Computed values

1. amorphous-phase InGaZnO4, O atom (neighbours Zn at 1.89 Å (which has 4 O), Zn at 1.90 Å (4 O), In at 2.08 Å (5 O); 3.85 Å from the defect) at an O vacancy holding one H (charge -1; as H on metal; the missing O was bonded to 3 In and 1 Ga; nearest metals Ga at 2.0 Å, Ga at 2.2 Å, In at 2.3 Å, In at 2.3 Å and In at 2.9 Å): HSE06 ΔSCF on r2SCAN geometries (remark: not checked against measurements; a learned potential made the glass; metals trap two of the electrons, and in HSE06 such forms are almost never as stable as charge +1; includes a lasting rearrangement of the glass; without the cell's charged background, about 0.2 eV higher per unit of positive charge) O 1s binding energy relative to the average for oxygen in the defect-free film -0.40 eV